Simulation summary

Ba₄Pt₃ (I-43d) was studied in DFT-r2SCAN, where its unscreened plasma energy of free electrons equals 2.08 eV, its lowest plasmon equals 7.19 eV, its sunlight absorbed by an opaque piece equals 59 %, its daylight through a 10 nm film equals 49 % and its mean interband ε2 from 800 to 2500 nm equals 16.
Within DFT-r2SCAN, HfAuIn2 (P4/mmm) is found to have a unscreened plasma energy of free electrons of 5.00 eV, a least unscreened plasma energy over polarisations of 4.87 eV, a lowest plasmon of 12.73 eV, a sunlight absorbed by an opaque piece of 43 %, a daylight through a 10 nm film of 18 % and a width of hyperbolic range of 0.00 eV.
Y₃ZnC (Pnma) was studied in DFT-r2SCAN, where its unscreened plasma energy of free electrons equals 1.87 eV, its least unscreened plasma energy over polarisations equals 1.38 eV, its lowest plasmon equals 13.31 eV, its sunlight absorbed by an opaque piece equals 53 %, its daylight through a 10 nm film equals 30 % and its width of hyperbolic range equals 0.00 eV.
Within DFT-r2SCAN, NiPdGe (P-62m) is found to have a unscreened plasma energy of free electrons of 4.06 eV, a least unscreened plasma energy over polarisations of 3.86 eV, a lowest plasmon of 17.36 eV, a plasmonic quality −ε1/ε2 at 633 nm of 0.05, a sunlight absorbed by an opaque piece of 43 % and a daylight through a 10 nm film of 25 %.
AgAl₇ (P-1) was studied in DFT-r2SCAN, where its unscreened plasma energy of free electrons equals 8.94 eV, its least unscreened plasma energy over polarisations equals 8.80 eV, its lowest plasmon equals 15.65 eV, its plasmonic quality −ε1/ε2 at 633 nm equals 1.1, its sunlight absorbed by an opaque piece equals 13 % and its daylight through a 10 nm film equals 9 %.
Within DFT-r2SCAN, Ca₄IrAg (C2/c) is found to have a unscreened plasma energy of free electrons of 2.89 eV, a least unscreened plasma energy over polarisations of 2.59 eV, a lowest plasmon of 8.96 eV, a plasmonic quality −ε1/ε2 at 633 nm of 0.62, a sunlight absorbed by an opaque piece of 39 % and a daylight through a 10 nm film of 44 %.
Within DFT-r2SCAN, Pt8Cu3B2 (C2/m) is found to have a unscreened plasma energy of free electrons of 4.89 eV, a least unscreened plasma energy over polarisations of 4.18 eV, a lowest plasmon of 22.94 eV, a plasmonic quality −ε1/ε2 at 633 nm of 0.21, a sunlight absorbed by an opaque piece of 36 % and a daylight through a 10 nm film of 22 %.
KTl₂IrBr₈ (P2/m) was studied in r²SCAN+rVV10, where its unscreened plasma energy of free electrons equals 1.28 eV, its least unscreened plasma energy over polarisations equals 1.13 eV, its lowest plasmon equals 0.66 eV, its width of clear window above plasmon equals 0.11 eV, its sunlight absorbed by an opaque piece equals 82 % and its daylight through a 10 nm film equals 79 %.
AuTa₂S₄ (Imm2) was studied in DFT-r2SCAN, where its unscreened plasma energy of free electrons equals 2.50 eV, its least unscreened plasma energy over polarisations equals 2.02 eV, its lowest plasmon equals 0.86 eV, its interband onset equals 1.62 eV, its width of clear window above plasmon equals 0.76 eV and its sunlight absorbed by an opaque piece equals 71 %.
PdIn₅ (Pmma) was studied in DFT-r2SCAN, where its unscreened plasma energy of free electrons equals 5.63 eV, its least unscreened plasma energy over polarisations equals 4.68 eV, its lowest plasmon equals 12.04 eV, its plasmonic quality −ε1/ε2 at 633 nm equals 1.1, its sunlight absorbed by an opaque piece equals 20 % and its daylight through a 10 nm film equals 14 %.
Within r²SCAN+rVV10, LaYPTe (R3m) is found to have a unscreened plasma energy of free electrons of 2.86 eV, a least unscreened plasma energy over polarisations of 0.99 eV, a lowest plasmon of 0.93 eV, an interband onset of 0.95 eV, a width of clear window above plasmon of 0.02 eV and a sunlight absorbed by an opaque piece of 66 %.
Within DFT-r2SCAN, Sr₂Cu₄AlGe₃ (P-4m2) is found to have a unscreened plasma energy of free electrons of 5.35 eV, a least unscreened plasma energy over polarisations of 4.76 eV, a lowest plasmon of 13.77 eV, a plasmonic quality −ε1/ε2 at 633 nm of 0.54, a sunlight absorbed by an opaque piece of 38 % and a daylight through a 10 nm film of 39 %.
Within DFT-r2SCAN, La2RhPd3Ga4 (P-4m2) is found to have a unscreened plasma energy of free electrons of 4.18 eV, a least unscreened plasma energy over polarisations of 2.89 eV, a lowest plasmon of 12.88 eV, a plasmonic quality −ε1/ε2 at 633 nm of 0.33, a sunlight absorbed by an opaque piece of 36 % and a daylight through a 10 nm film of 32 %.
Within DFT-r2SCAN, Sc₂Rh₄GaSn (R-3m) is found to have a unscreened plasma energy of free electrons of 3.92 eV, a lowest plasmon of 14.32 eV, a sunlight absorbed by an opaque piece of 51 %, a daylight through a 10 nm film of 33 %, a width of hyperbolic range of 0.00 eV and a mean interband ε2 from 800 to 2500 nm of 16.
Ag₂MgCl₅ (C2/m) was studied in r²SCAN+rVV10, where its unscreened plasma energy of free electrons equals 2.32 eV, its least unscreened plasma energy over polarisations equals 0.28 eV, its lowest plasmon equals 1.94 eV, its interband onset equals 0.60 eV, its width of clear window above plasmon equals 2.88 eV and its sunlight absorbed by an opaque piece equals 77 %.
Sc₆GaP₂S₃ (C2/m) was studied in DFT-r2SCAN, where its unscreened plasma energy of free electrons equals 3.33 eV, its least unscreened plasma energy over polarisations equals 3.10 eV, its lowest plasmon equals 18.16 eV, its sunlight absorbed by an opaque piece equals 55 %, its daylight through a 10 nm film equals 44 % and its width of hyperbolic range equals 0.00 eV.
pentacopper silicide (Cu₅Si) (Cmmm) was studied in DFT-r2SCAN, where its unscreened plasma energy of free electrons equals 7.87 eV, its least unscreened plasma energy over polarisations equals 7.51 eV, its plasmonic quality −ε1/ε2 at 633 nm equals 1.6, its sunlight absorbed by an opaque piece equals 24 %, its daylight through a 10 nm film equals 42 % and its mean interband ε2 from 800 to 2500 nm equals 25.
LiBa₂Pb₆ (Fm-3m) was studied in DFT-r2SCAN, where its unscreened plasma energy of free electrons equals 2.97 eV, its lowest plasmon equals 10.49 eV, its plasmonic quality −ε1/ε2 at 633 nm equals 0.27, its sunlight absorbed by an opaque piece equals 35 %, its daylight through a 10 nm film equals 17 % and its mean interband ε2 from 800 to 2500 nm equals 43.
Within DFT-r2SCAN, MgNi₂Ga₂ (P4/mbm) is found to have a unscreened plasma energy of free electrons of 4.77 eV, a least unscreened plasma energy over polarisations of 4.44 eV, a lowest plasmon of 13.95 eV, a plasmonic quality −ε1/ε2 at 633 nm of 0.26, a sunlight absorbed by an opaque piece of 42 % and a daylight through a 10 nm film of 27 %.
Co₂MoSi (P4/mmm) was studied in DFT-r2SCAN, where its unscreened plasma energy of free electrons equals 5.58 eV, its least unscreened plasma energy over polarisations equals 4.24 eV, its lowest plasmon equals 22.34 eV, its sunlight absorbed by an opaque piece equals 42 %, its daylight through a 10 nm film equals 14 % and its width of hyperbolic range equals 0.00 eV.
Within DFT-r2SCAN, BaAg₂Si₂ (P4/nmm) is found to have a unscreened plasma energy of free electrons of 5.02 eV, a least unscreened plasma energy over polarisations of 3.60 eV, a lowest plasmon of 11.82 eV, a plasmonic quality −ε1/ε2 at 633 nm of 0.67, a sunlight absorbed by an opaque piece of 39 % and a daylight through a 10 nm film of 48 %.
Within DFT-r2SCAN, Sc₂AgIn (P4/mmm) is found to have a unscreened plasma energy of free electrons of 3.81 eV, a least unscreened plasma energy over polarisations of 3.61 eV, a lowest plasmon of 12.01 eV, a plasmonic quality −ε1/ε2 at 633 nm of 0.09, a sunlight absorbed by an opaque piece of 47 % and a daylight through a 10 nm film of 32 %.
Ba4SrAl5Sn (P-6m2) was studied in DFT-r2SCAN, where its unscreened plasma energy of free electrons equals 2.22 eV, its least unscreened plasma energy over polarisations equals 1.81 eV, its lowest plasmon equals 10.18 eV, its sunlight absorbed by an opaque piece equals 48 %, its daylight through a 10 nm film equals 26 % and its width of hyperbolic range equals 0.00 eV.
omega-RhCu₂Al₇ was studied in DFT-r2SCAN, where its unscreened plasma energy of free electrons equals 3.50 eV, its least unscreened plasma energy over polarisations equals 2.85 eV, its lowest plasmon equals 16.86 eV, its sunlight absorbed by an opaque piece equals 36 %, its daylight through a 10 nm film equals 12 % and its width of hyperbolic range equals 0.00 eV.